DFT results

MgFe$_2$B$_4$ (magnesium iron boride) [Immm]
functional: r²SCAN
fractional change in magnetic moment per fractional change in volume: 1.48
bulk modulus: 193 GPa

BiBa₄AsBr₂ [P2/m, monoclinic]
functional: r2SCAN+rVV10
arsenic 4s occupation number per atom: 1.8
DOS-weighted average of E − E$_{VBM}$ over occupied As 4s states: -8.72 eV
arsenic 4p occupation number per atom: 5.0
DOS-weighted average of E − E$_{VBM}$ over occupied As 4p states: -0.78 eV
bromine 4p occupation number per atom: 5.8
DOS-weighted average of E − E$_{VBM}$ over occupied Br 4p states: -4.57 eV

LiB6C [Amm2]
functional: r²SCAN
shear modulus of elasticity: 194 GPa
Young's modulus: 441 GPa
Poisson ratio: 0.14
crystallographic density D$_x$: 2.34 g/cc
bulk modulus: 198 GPa
universal anisotropic index: 0.68

SrCdS$_2$O$_8$ [P$\bar{3}$]
functional: r²SCAN
valence-band separation E$_{v1}$ − E$_{v2}$: 0.00 eV

Dy$_6$FeTe$_2$ (dysprosium iron telluride) [P$\bar{6}$2m]
functional: r2SCAN+rVV10
average Bader volume per Dy atom: 22.1 Å³
average Bader volume per Fe atom: 29.3 Å³
average Bader volume per Te atom: 36.9 Å³

Na$_2$U$_2$VS$_6$ (sodium uranium vanadium sulfide) [C2/m]
functional: r²SCAN
calculated E$_{gap}$: 0.00 eV

CoPt$_2$Cu intermetallic [R$\bar{3}$m]
functional: r²SCAN
volume: 13.6 Å3/atom

C14H40N6O16 [P-1]
functional: HSE06
calculated E$_{gap}$: 5.17 eV

CaIrZnSn intermetallic [Cmc2$_1$]
functional: r²SCAN
remark: metallic, and in good metals electrons carry most of the heat
K/G: 2.15
longitudinal acoustic velocity: 3.63 km s⁻¹
transverse speed of sound: 1.95 km s⁻¹
Debye velocity: 2.17 km s⁻¹
θ$_{Debye}$: 237 K
lower limit of lattice thermal conductivity: 0.56 W m-1 K-1

HfPtCu intermetallic [Cmcm]
functional: r²SCAN
absorption cross section per particle volume (C$_{abs}$/V) for a small sphere immersed in water, 400 to 700 nm: 19 μm²/μm³
absorption cross section per particle volume (C$_{abs}$/V) for a small sphere immersed in water, 700 to 1350 nm: 5.6 μm²/μm³

Sr$_3$H$_5$F [Cmcm]
functional: r²SCAN
electron effective mass m$_n$* (density of states): 0.56 m₀
effective density of states at the conduction band edge at 300 K: 1e+19 per cm³
E$_{CB2}$ − E$_{CB1}$: 1.18 eV
hole effective mass m$_h$*: 0.67 m₀
m$_{dh}$*: 2.0 m₀
N$_V$ (300 K): 6.8e+19 per cm³

SnAg$_2$BaTe$_3$Se [P1]
functional: r2SCAN+rVV10
E$_{form}$: -0.68 eV per atom

Sr$_2$Ru$_2$Ga$_3$ intermetallic [C2/m]
functional: r²SCAN
imaginary dielectric function ε$_2$ (interband only) at 0.5 eV: 42
imaginary dielectric function ε$_2$ (interband only) at 0.75 eV: 24
imaginary dielectric function ε$_2$ (interband only) at 1 eV: 28
imaginary dielectric function ε$_2$ (interband only) at 1.25 eV: 27
imaginary dielectric function ε$_2$ (interband only) at 1.5 eV: 23
imaginary dielectric function ε$_2$ (interband only) at 2 eV: 13

CaCu$_9$Sn$_4$ intermetallic [I4/mcm], recoil-free γ-ray resonance absorption by tin-119
functional: r²SCAN
δ(Sn) relative to CaSnO$_3$ or SnO$_2$: 1.61 mm/s
nuclear quadrupole splitting of Sn: -1.00 mm/s
main component V$_{zz}$ of the EFG tensor at Sn: 10.6 ×10²¹ V/m²
tin electric field gradient (EFG) asymmetry parameter: 0.93

Sc$_3$Ni$_7$Ga$_2$ intermetallic [R$\bar{3}$m]
functional: r²SCAN
calculated E$_{gap}$: 0.00 eV

NbSbTe$_4$ [Cmc2$_1$]
functional: r2SCAN+rVV10
average Bader volume per Nb atom: 15.4 Å³
average Bader volume per Sb atom: 25.3 Å³
average Bader volume per Te atom: 34.8 Å³

Fe$_{10}$O$_9$F$_{11}$ [Pm]
functional: r2SCAN+U
calculated E$_{gap}$: 1.19 eV

SbAsTeSe$_2$ [R3m]
functional: r2SCAN shifted to the HSE06 gap + spin-orbit coupling
real part of the refractive index at 589 nm with the electric field perpendicular to c: 5.21
refractive index at 589 nm for light polarized along c: 6.60

NaY$_2$TaO$_6$ (sodium yttrium tantalum oxide) [R3]
functional: r²SCAN
m$_h$ (∥ ab): 11 m₀
m$_h$* along c: 18 m₀

VPd$_3$Pt intermetallic [Cmcm]
functional: r²SCAN
abs(m$_{spin}$) on V (SOC): 1.53 μ_B

C$_{20}$H$_{16}$Br$_2$ [P$\bar{1}$]
functional: r2SCAN+rVV10
conduction-band effective mass: 1.70 m₀

ZrCu intermetallic [Pnma]
functional: r²SCAN
absorption cross section per particle volume (C$_{abs}$/V) for a small sphere immersed in water, 400 to 700 nm: 17 μm²/μm³
absorption cross section per particle volume (C$_{abs}$/V) for a small sphere immersed in water, 700 to 1350 nm: 5.2 μm²/μm³

BaGe$_2$P$_2$ [P4$_2$mc]
functional: HSE06
calculated E$_{gap}$: 1.25 eV

Rb3LiNp2Se6 [C2/m]
functional: r2SCAN+rVV10
abs(m$_{spin}$) on Np (SOC): 2.88 μ_B